Task: estimate the mBEEF result for Co$_{3}$PdGeSi$_{3}$ [R3] (remark: doubtful: it includes the strain energy of another functional's geometry).
Answer: heat of formation -0.37 eV/atom